Computed values

PbTiO<sub>3</sub> with the perovskite structure, (111) orientation, film under +2% biaxial strain, in Cm, with pseudocubic a ≤ b ≤ c, single domain, 0 K, constant-strain (clamped); GGA-PBEsol (remark: the same calculation in r2SCAN+rVV10 missed its lab check; the cell is polar, so this may be a frozen ferroelectric's response; r2SCAN+rVV10 missed a lab check of how strain shifts anatase's soft mode); change in out-of-plane polarization from 0 to 1 MV/cm, for the softer sign of the field 13.34 μC cm⁻²; stored energy density at an out-of-plane field of 1 MV/cm in the softer direction 6.81 J/cm³
8-formula-unit perovskite SrHfO<sub>3</sub> cell containing 1 La and 1 Na in place of Sr atoms, lowest-energy configuration found, zero stress, space group Pm, pseudocubic axes a ≤ b ≤ c, single-domain response at 0 K and constant strain; r2SCAN+rVV10 with PBEsol's Born charges and ε∞ (remark: not checked against measurements; its force constants are noisier than usual); ΔP<sub>c</sub> at 1 MV/cm (E ∥ c, softer sense) 2.43 μC cm⁻²; stored energy density at 1 MV/cm along c (softer field polarity) 1.20 J/cm³
TiO<sub>2</sub>:Er,F (rutile, 1 Er_Ti + 1 F_O in 8 f.u.), stress-free monoclinic cell (Cm), most stable ordering examined, axes of the rutile prototype with a ≤ b, constant-strain values for one domain at 0 K; LDA (remark: the same calculation in r2SCAN+rVV10 missed its lab check; functionals disagree on how polar it is; seems to include a switch that may be irreversible; the cell is polar, so this may be a frozen ferroelectric's response; undoped rutile TiO2 comes out much too soft); induced polarisation along the b axis at 1 MV/cm, in the stiffer sense 6.16 μC cm⁻²; volumetric capacitive energy density at 1 MV cm⁻¹ along b, for the field sign giving the smaller induced polarization 3.02 J/cm³; P<sub>ind</sub> along b at 1 MV/cm (softer field polarity) 16.95 μC cm⁻²; stored energy density ∫E dP from 0 to 1 MV/cm along b, on the softer side of the P–E curve 5.97 J/cm³